We ran r2SCAN ΔSCF on r2SCAN+rVV10 geometries on an N atom (bonded to H and 2 C, and to Si of the surface) of intact adsorbed HNMe2 on unpassivated silicon (100) in the p(2×2) tilted-dimer structure (surface coverage 0.85 nm⁻²) (remark: not checked against measurements) and found that its core-level N 1s binding-energy shift (relative to N bonded to H and 2 C in gaseous HNMe2) is 1.50 eV, its initial-state part of the N 1s shift (relative to N bonded to H and 2 C in gaseous HNMe2) is 4.08 eV and its final-state (screening) part of the N 1s shift (relative to N bonded to H and 2 C in gaseous HNMe2) is -2.58 eV.
When the gas-phase reaction TeF2 + NH3 → TeF(NH2) + HF is calculated with r2SCAN-D4//PBE0-D3(BJ) (remark: not checked against measurements; the barrier from the reactants' complex may be much higher), the one-step enthalpic barrier at 298 K, measured from the isolated reactants is 45.5 kJ/mol.
We ran transition-state theory on optB88-vdW//r2SCAN+rVV10 on the reaction HfCp(NMe2)3 → Hf(C5H5)(NMe2)2* + NMe2* (HfCp(NMe2)3 = (cyclopentadienyl)tris(dimethylamido)hafnium) at a full inhibitor layer of diethyl sulfide (bound by Et2S → C2H5S* + C2H5*; 2.7 per nm²) on bare tungsten(110) (1.48 nm² supercell, gas pressure 10 Pa) (remark: not checked against measurements; a product has no bond to the surface, and might desorb; from a constrained structure, not a true saddle; the inhibitors move aside, over an unknown barrier; the product can fall back, so it assumes a further step that takes 1 s; with estimated vibrations) and found that its log10(r_net / s⁻¹) per site at 150 °C, competing reactions neglected is -32.4, its log10(r_net / s⁻¹) per site at 250 °C, competing reactions neglected is -30.0 and its log10(r_net / s⁻¹) per site at 350 °C, competing reactions neglected is -28.4.
When an O atom (bonded to 1 Ga and 3 Zn at 1.83 to 2.20 Å) in amorphous Ga-Zn oxide (Ga:Zn = 1:1) (defect-free, quenched sample 2) is calculated with HSE06 on r2SCAN geometries (remark: such values missed their lab check; a learned potential made the glass), the electric quadrupole coupling constant C_Q of the O-17 nucleus is -1.52 MHz.
We ran r2SCAN+rVV10 on strontium-substituted HfO₂ in the ferroelectric o-phase (Pca21) with a cation doping level of 6.25%, a compensating vacancy concentration of 3.12% of O sites and sequential dopant filling of adjacent (001) cation layers (relaxed lattice, Hf₃₀Sr₂O₆₂ simulation cell) (remark: not checked against measurements) and found that its polycrystalline bulk modulus in the Hill approximation is 202 GPa and its Hill-averaged shear modulus is 101 GPa.
When AlFI₂ adsorbed on Al-terminated γ-TiAl(110) is calculated with optB88-vdW//rev-vdW-DF2 (remark: the same calculation in rev-vdW-DF2 missed its lab check; some starts fell apart, so it may be short-lived), the ΔE_ads (negative for stable adsorption) is -2.35 eV and the formation energy taking Al(s), HF(g), HI(g) and H₂(g) as the reference states is -5.66 eV.
When 1.3×10²¹ cm⁻³ Ge-doped SiC (polytype 4H, P63mc, C-site dopant fraction 2.78%) (neutral dopant in a periodic supercell, quasi-cubic site with 4 Si neighbors, undoped r2SCAN lattice parameters, 3m site symmetry, without SOC) is calculated with LAK on r2SCAN geometries (remark: not checked against measurements; another form is close in energy, and other methods may prefer it), the ratio of free-carrier concentration in the host bands to dopant concentration is 0.00.
When gaseous SnCl2(OiPr)⁻ (singlet, anion of: dichloro(isopropoxo)tin) is calculated with ωB97X-D3(BJ), the energy of zero-point vibrations is 2.718 eV.
We ran harmonic transition-state theory on optB88-vdW//rev-vdW-DF2 on MoCl₃* → MoCl₂* + Cl* on Mo(111) (remark: the same calculation in rev-vdW-DF2 missed its lab check on barriers) and found that its log₁₀ of the forward rate constant k_f (s⁻¹) at 200 °C is 10.5, its log₁₀ of the forward rate constant k_f (s⁻¹) at 300 °C is 10.9, its log₁₀ of the forward rate constant k_f (s⁻¹) at 400 °C is 11.2 and its log₁₀(k_−1/s⁻¹), reverse step, per site with θ = 1 for each reacting adsorbate, T = 300 °C is 8.8.
When the gas-phase reaction Co(CO)2(NO)(PEt3) → Co(CO)2(NO) + PEt3 is calculated with ωB97M-V//PBE0-D3(BJ) (remark: this method missed its lab check; the functionals disagree widely; spin-contaminated), the ΔH_diss(298 K) of the bond is 162.7 kJ/mol, the Δ_rG (298 K, 1 bar) is 106 kJ/mol, the Δ_rG (500 K, 1 bar) is 64 kJ/mol and the Δ_rG (700 K, 1 bar) is 23 kJ/mol.
When a Zn atom (bonded to 4 O; to 5 O without the defect; 3.89 Å from the defect) at an O vacancy holding one H (charge +1; as H on metal; the missing O was bonded to 1 In and 2 Zn; nearest metals Zn at 2.0 Å, Zn at 2.2 Å, In at 2.5 Å, Zn at 3.0 Å and In at 3.1 Å) in amorphous multicomponent oxide with In, Ga and Zn cations in a mole ratio of 2:1:3 is calculated with HSE06 on r2SCAN geometries (remark: such values missed their lab check; a learned potential made the glass), the electric quadrupole interaction constant C_Q(⁶⁷Zn) is -17.8 MHz.
When the PCl₃ + Cl channel of gas-phase PCl₄ dissociation is calculated with CCSD(T)//ωB97X-D3(BJ) (remark: not checked against measurements), the bond strength (BDE, 0 K) is 0.83 eV.
When Er-substituted polar orthorhombic ZrO₂ with Er on 6.25% of cation sites and 1.56% of the O sites vacant to compensate it (cell and ions relaxed to zero stress, single Zr₃₀Er₂O₆₃ SQS cell, single-domain state, 1 along the long axis, 3 along P measured from the fluorite phase) is calculated with HSE06 (remark: not checked against measurements), the elastic stiffness C44 is 83 GPa, the elastic stiffness C55 is 70 GPa and the elastic stiffness C66 is 107 GPa.
When an N atom (bonded to 2 C and Zr) of intact adsorbed Zr(NMe2)4 on clean (100)-oriented TiN surface (surface coverage 0.86 nm⁻²) is calculated with r2SCAN ΔSCF on r2SCAN+rVV10 geometries (remark: its lab check passed, but had no case like this; the hole is probably overscreened in this small cell; a charge-transfer final state, so the main line may lie higher), the BE(N 1s) relative to the Fermi edge with single-line experimental calibration is 398.69 eV, the N 1s core-level shift with respect to the substrate line is 1.47 eV and the screening component of the substrate-referenced nitrogen 1s binding-energy shift is 1.51 eV.
We ran r2SCAN+rVV10 on (Zn, Zr) co-doped layered hexagonal GaN with 8.33% Zn and 8.33% Zr on the cation sites, layers held flat (zero pressure, one Ga₄₀Zn₄Zr₄N₄₈ SQS) (remark: not checked against measurements) and found that its a lattice parameter is 3.345 Å and its c-axis lattice constant is 4.723 Å.
We ran r2SCAN-D4//ωB97X-D3(BJ) on the protolytic cleavage of a ligand from Al(CH₃)₃ by HN(CH₃)₂ yielding Al(N(CH₃)₂)(CH₃)₂ and CH₄ in the gas phase and found that its enthalpy of reaction at 298 K is -103.9 kJ/mol.